Computed values

r²SCAN+rVV10 run on a vacancy of O at the 180° domain wall on (100) in polar orthorhombic (Pca21) HfO2, with the tetragonal pattern kept and the polar layers in register, charge +2, defect at (0.25, 0.75, 0.25) of the non-polar parent's cell, 3-fold O site, one defect per 51 Å² of wall, wall moving with oxygen staying in its cation tetrahedron (remark: not checked against measurements; depends on the cell's width) finished: barrier for the same area of wall without the defect = 0.308 eV
optB88-vdW//rev-vdW-DF2 run on reaction CHCHCHCHCCHC* + O* → CHCCHCHCCHC* + OH* on the Ru(10-11) surface (remark: not checked against measurements) finished: reaction energy (each species adsorbed separately) = 0.28 eV
RPBE//rev-vdW-DF2 run on Si2H6* + F* → SiH3SiH2* + HF* on Ru/Si-terminated CsCl-type RuSi(110) (remark: not checked against measurements; an adsorbate has partly split; a bond is so stretched that an adsorbate may be little more than its pieces) finished: reaction energy (each species adsorbed separately) = 0.81 eV
B3LYP-D4/C-PCM run on second intermediate in the aqueous oxidation of the Ge-Si bond of Ge(OH)3-SiH3 (a cluster model of SiGe) by H2O2, 3 further explicit waters, etchant at 1 mol/L, multistep oxidation; at this point: with the bond broken and nothing in its place finished: Ge-Si distance (bond to the leaving group) = 5.888 Å
r²SCAN+rVV10 run on La-substituted SrHfO3 perovskite (2 La replacing Sr, 1 Sr vacancy, 8-f.u. cell), cell relaxed to zero stress, most favorable configuration found, in space group Pm (remark: not checked against measurements) finished: effective coordination number of Sr = 8.1, largest displacement of Sr from its ideal site = 0.18 Å, mean bond length of Hf = 2.075 Å, shortest bond of Hf = 2.030 Å, effective coordination number of Hf = 6, largest displacement of Hf from its ideal site = 0.06 Å
PBEsol on r²SCAN+rVV10 geometries run on Sc_Al–V_N complex at the 180° (21-30) domain wall in wurtzite AlN, IDB* with kinks 2.5 u.c. apart, migration step = shift of the existing kinks, q = +1, r_1 = (0.333, 0.667, 0), r_2 = (-0.333, 0.333, 0) (fractional, nonpolar parent cell), A_wall = 82 Å² per defect (remark: not checked against measurements) finished: barrier for the same area of wall without the defect = 0.940 eV
ωB97M-V//ωB97X-D3(BJ) run on electron-induced heterolytic dissociation Co(CO)(NO)(PH3) → Co(NO)(PH3)⁻ + CO⁺ in the gas phase (remark: not checked against measurements; spin-contaminated) finished: thermochemical threshold energy at 0 K = 14.97 eV
RPBE//r²SCAN+rVV10 run on clean InN (10-10) facet, reaction Si (adatom) + In (top layer) → Si (top layer) + In (adatom) (incorporation of an adatom), 1.61 nm² surface cell (remark: not checked against measurements; its electronic state is in doubt) finished: incorporation energy (negative if favourable) = -2.93 eV
CCSD(T)//ωB97X-D3(BJ) run on addition channel of the gas-phase RuO4 + Si2H6 reaction leading to RuO2(SiH3O)2 (remark: not checked against measurements) finished: reaction enthalpy at 298 K = -357.9 kJ/mol
HSE06 at r²SCAN's lattice run on β-Si3N4 (P63/m), N on Si's site, charge 0, C1 symmetry, local vibrational mode: the highest of 3 found about its light atoms, mostly of atoms other than the defect's N, in a phonon gap (remark: its lab check passed, but had no case like this; further local modes may be missing) finished: harmonic wavenumber = 834 cm-1
r²SCAN+rVV10//rev-vdW-DF2 run on step from cyclo[C(O)CH2CHCHCHCHCH2CH]* and O* (initial state) to cyclo[C(O)CH2CHCHCHCHCHCH]* and OH* (final state) on the Cu(111) facet (remark: the same calculation in rev-vdW-DF2 missed its lab check) finished: activation barrier from the separately adsorbed reactants = 0.51 eV
dielectric-dependent range-separated hybrid r²SCAN run on isolated aluminum adatom on an unsupported 2H-MoSe2 monolayer (remark: depends on the cell's size; such values missed their lab check) finished: transition level above valence band (+1/0) = 1.65 eV, transition level below conduction band (+1/0) = 0.79 eV, transition level relative to the vacuum level (+1/0) = -4.34 eV
r²SCAN+rVV10 run on polar orthorhombic Hf0.5Zr0.5O2 with Sn substituting for 12.5% of the cations, fully relaxed, single Hf14Zr14Sn4O64 SQS (remark: not checked against measurements) finished: Hill bulk modulus = 182 GPa, Hill shear modulus = 108 GPa
r2SCAN meta-GGA run on [1-100] symmetric tilt grain boundary with (22-41) boundary plane in hcp Ti (remark: not checked against measurements) finished: work of cleaving the perfect crystal on the boundary's planes = 4.07 J/m²
HSE06 hybrid DFT run on alpha-Al2O3 (R-3c), K_{i} diffusion, path: the lowest for long-range travel within one plane, charge +1 (remark: a rival form or path lies close; not checked against measurements) finished: migration volume (positive if pressure raises the barrier) = -1.3 Å³, slope of the migration barrier with tensile biaxial strain in the (001) plane = 190 meV/%, slope of the migration barrier with tensile strain under uniaxial stress along [100] (minimum over orientations) = -14 meV/%, slope of the migration barrier with tensile strain under uniaxial stress along [100] (maximum over orientations) = 118 meV/%
LC-ωPBE-D3(BJ)/SMD//B3LYP-D4 run on cleavage of the Si–N bond of the silicon nitride cluster model Si(NH2)F2-NHSiH3 by HF in aqueous solution, with 3 extra explicit water molecules and 1 M etchant, via an associative route (remark: this method missed its lab check; the change with temperature is unreliable; ωB97M-V's Si-N barriers are far below those from measured etch rates) finished: log10 of the Eyring rate per bond in s⁻¹ (80 °C, 1 mol/L of etchant) = 5.1
DFT (PBEsol) run on bare Si(001)-2×1, band of the scissor of SiH2 bonded to Si (mixed with the scissor of SiH2 bonded to Ge and Si; one mode per cell) at the reacting site after the step Si2H6(g) → Si2H5* + H* (at the two atoms of one dimer (bare Si and bare Ge)), cell area 2.4 nm² (remark: not checked against measurements; the product may have lower forms) finished: infrared intensity (per cell, field normal to the surface) = 1.0 km/mol
PBEsol + spin-orbit coupling + Landauer transport run on Σ79 (10 7 3)[-111] symmetric tilt grain boundary in bcc W (remark: the same calculation in r2SCAN missed its lab check) finished: specific resistance = 1.40 fΩ m², mean electron reflection probability = 52.1 %, Landauer conductance per area = 0.3710 ×10¹⁵ S/m²
one-shot HSE06 on r²SCAN+rVV10 orbitals and geometries run on a free-standing (110) film of 3 cation layers cut from rock salt (Fm-3m) MgO, bare (remark: this method missed its lab check; the k-mesh can miss a band edge) finished: ionisation energy (from the bulk band edge, mean of both faces) = 5.70 eV
ωB97M-V//ωB97X-D3(BJ) run on dissociation of gas-phase MoO2Cl2(OH2)⁺ into MoO2Cl(OH2)⁺ and Cl (remark: not checked against measurements) finished: dissociation energy at 0 K = 0.88 eV
r2SCAN meta-GGA run on rutile MgF2 (P42/mnm), Si_{Mg} finished: distance from the Si atom to its nearest neighbour, F (charge +2) = 1.70 Å, displacement of the Si atom from the lattice site (charge +2) = 0.02 Å, distance from the Si atom to its nearest neighbour, F (charge 0) = 2.08 Å, displacement of the Si atom from the lattice site (charge 0) = 0.04 Å
r²SCAN+rVV10 run on hexagonal BN, Si_{i} (remark: the spin is unsure; a lower state may be missing) finished: unpaired electrons (charge +2) = 0.0, unpaired electrons (charge +1) = 1, unpaired electrons (charge 0) = 2, unpaired electrons (charge -1) = 1, unpaired electrons (charge -2) = 0.0, unpaired electrons (charge -3) = 1
HSE06 hybrid DFT run on vacant O site near the boundary between non-crystalline HfO2 and non-crystalline InGaZnO4, 0.7 Å into the amorphous HfO2 from interface 2, total charge +1, reaction: H in the O vacancy → the vacancy + H on a nearby anion (remark: one path at one site in one model; not checked against measurements) finished: forward barrier = 1.93 eV, reverse barrier = 0.51 eV, reaction energy (final less initial state) = 1.42 eV
HSE06 on r²SCAN geometries run on amorphous In-Zn oxide (In:Zn = 1:1), In atom (bonded to 6 O; to 5 O without the defect; 2.59 Å from the defect) at interstitial H (charge +1; as a hydroxyl; nearest metals In at 2.6 Å, In at 2.6 Å, In at 2.7 Å, In at 2.8 Å and In at 2.8 Å) (remark: such values missed their lab check, which had only other elements; a learned potential made the glass; includes a lasting rearrangement of the glass) finished: quadrupole coupling C_Q of ¹¹⁵In = -224 MHz